With PBEsol on r2SCAN geometries, we obtain for titanium-site cobalt in titanium silicide TiSi$_2$ (Fddd, #70) (remark: not checked against measurements) a solution energy (against bulk Co and bulk Ti) of 1.71 eV. With LC-ωPBE-D3(BJ)/SMD//B3LYP-D4, we obtain for Ge–Ge oxidation in GeF$_3$–GeH$_3$ (Ge cluster model) by HO$_2$⁻(aq) (3 further explicit waters, etchant at 1 mol/L, multistep oxidation) (remark: this method missed its lab check; ωB97M-V's barriers for Ge and SiGe are far above those from measured etch rates) a Gibbs energy barrier at 25 °C (largest rise from the reactants or any minimum reached first) of 124.5 kJ/mol and a log10 of the Eyring rate per bond in s⁻¹ (25 °C, 1 mol/L of etchant) of -9.0. With LAK on r2SCAN geometries, we obtain for an O atom (bonded to 3 In and 1 Zn; 3.89 Å from the defect) at an O vacancy holding one H (charge -1; as H on metal; the missing O was bonded to 1 In, 1 Ga and 2 Zn; nearest metals Zn at 1.7 Å, Ga at 2.0 Å, Zn at 2.3 Å, In at 2.5 Å and Zn at 3.2 Å) in low-density a-InGaZnO$_4$ (ρ = 4.75 g/cm³) (remark: such values missed their lab check; a learned potential made the glass; it may ionize in a larger cell; metals trap two of the electrons, and in HSE06 such forms are almost never as stable as charge +1) a quadrupole coupling C_Q of ¹⁷O of 3.65 MHz. With PBEsol, we obtain for Rh/F/Si(100)-(2×1) (single Rh adatom, one F per dimer atom) (including any reaction with the surface) (remark: the same calculation in r2SCAN+rVV10 missed its lab check; an atom lies within the surface; it reacts with the surface, and a lower structure may well be missing) a binding energy against the free atom (positive if bound) of 6.14 eV. With transition-state theory on r2SCAN+rVV10, we obtain for phenylphosphonic acid adsorbed on amorphous SiO$_2$ film surface with an areal OH density of 4.1/nm² (1.45 nm² cell) (remark: not checked against measurements; one patch of a glass that a learned potential made; the slab has a lower form) a Arrhenius activation energy of molecular desorption (250 °C) of 1.59 eV, a log10 of the prefactor of molecular desorption in s⁻¹ (250 °C) of 19.8, a log10 of the rate constant of molecular desorption in s⁻¹ (150 °C) of 0.8, a log10 of the rate constant of molecular desorption in s⁻¹ (250 °C) of 4.5, a log10 of the rate constant of molecular desorption in s⁻¹ (350 °C) of 6.9 and a log10 of the rate constant of molecular desorption in s⁻¹ (450 °C) of 8.7. Calculations on the gas-phase DEA channel AlCl(OSiH$_3$) + e⁻ → AlCl⁻ + SiH$_3$O with B2GP-PLYP-D3(BJ)//ωB97X-D3(BJ) (remark: not checked against measurements) yield a thermochemical threshold energy at 0 K of 3.71 eV. With CCSD(T)//ωB97X-D3(BJ), we obtain for the gas-phase dissociative ionization e⁻ + GeH3(SiMe3) → GeH2(SiMe3) + H⁺ + 2 e⁻ (remark: not checked against measurements) a thermochemical threshold energy at 0 K of 17.06 eV. Calculations on the surface step CCHCHCHCC* + O* → CCCHCHCC* + OH* on the (321) face of molybdenum with harmonic transition-state theory on RPBE//rev-vdW-DF2 yield a log10 of the forward rate constant in s⁻¹ (200 °C, per site at unit coverages) of -4.8, a log10 of the forward rate constant in s⁻¹ (300 °C, per site at unit coverages) of -1.7, a log10 of the forward rate constant in s⁻¹ (400 °C, per site at unit coverages) of 0.5 and a log10 of the backward rate constant in s⁻¹ (300 °C, per site at unit coverages) of 0.4. Calculations on the reaction Al(CH3CH(CH2)CH3)* + H* → Al* + CH3CH(CH3)CH3* on Al-terminated RuAl(100) with RPBE//rev-vdW-DF2 (remark: a lower minimum lies just before the saddle) yield an activation barrier from the separately adsorbed reactants of 1.26 eV. Calculations on a neutral Ti atom interacting with a neutral Tl atom in vacuum (lowest electronic state found, relative to the separate atoms) with scalar-relativistic ωB97M-V (remark: not checked against measurements) yield an interaction energy (0.7 Å apart) of 756.7 eV, an interaction energy (0.8 Å apart) of 451.8 eV and an interaction energy (0.9 Å apart) of 281.5 eV. Calculations on gaseous PbCl (name: lead monochloride) with ωB97M-V//ωB97X-D3(BJ) (remark: not checked against measurements) yield a vertical ionization energy of 7.52 eV, an adiabatic ionization energy of 7.44 eV, a vertical electron affinity of 1.03 eV, an adiabatic electron affinity of 1.19 eV and an anion vertical detachment energy of 1.27 eV. With r2SCAN+rVV10//rev-vdW-DF2, we obtain for atomic Co adsorbed on Si-terminated CoSi2(111) precovered with 16.1 Si per nm² (1.12 nm² cell) (remark: the same calculation in rev-vdW-DF2 missed its lab check on clean surfaces) a formation energy (against Co(s)) of 0.69 eV and a change in adsorption energy from the clean surface (positive if weaker) of 0.98 eV.